Computed values

At the r²SCAN+rVV10 with HSE06 band edges level, zinc-blende ZnTe(100) with a cubic CuI(100) overlayer, lattice match 2 shows a VBO (CuI − ZnTe) of 0.311 eV and a CBO (CuI − ZnTe) of 0.832 eV.
At the r²SCAN level, tricopper silicide in P6₃/mmc shows an enthalpy of formation of -0.05 eV/atom. Experimentally, Cu3Si (phase not stated) has a formation enthalpy of -13.6 kJ/mol.